DFT results

Formula; Symmetry; Case; Functional; ε_∞ (AMSET input)
Ga₆LiSi; Cmce; temperature: 900, bands: hse06, carriers: holes, doping: 19; perturbation theory (r2SCAN); 18.6
Ca₃Hg₃Sb₄; I-43d; temperature: 300, bands: hse06, carriers: electrons, doping: 19; perturbation theory (r2SCAN); 25.2
gallium(III) telluride; I-42d; temperature: 600, bands: hse06, carriers: holes, doping: 19; perturbation theory (r2SCAN); 10.6
half-Heusler PbPdZr; -; temperature: 900, bands: hse06, carriers: holes, doping: 19; perturbation theory (r2SCAN); 20.6
gallium arsenide; -; -; perturbation theory (r2SCAN); 11.6
NaAlBiSb3; Pnma; temperature: 600, bands: hse06, carriers: holes, doping: 19; perturbation theory (r2SCAN); 14.9
TlCuHfTe3; P21/m; temperature: 600, bands: hse06, carriers: electrons, doping: 19; perturbation theory (r2SCAN); 13.0
AgAu₂NbTe₄; P-42m; temperature: 900, bands: hse06, carriers: electrons, doping: 19; perturbation theory (r2SCAN); 9.1
Cl₅CuSe; C2; temperature: 300, bands: hse06, carriers: electrons, doping: 19; perturbation theory (r2SCAN+U); 6.0
alpha-magnesium hydride; -; temperature: 300, bands: hse06, carriers: electrons, doping: 19; perturbation theory (r2SCAN); 3.6
ordered Hg₀.₅Zn₀.₅Te; I-42d; -; perturbation theory (r2SCAN); 10.5
AuBiK₂; Cmcm; temperature: 600, bands: hse06, carriers: electrons, doping: 19; perturbation theory (r2SCAN); 8.1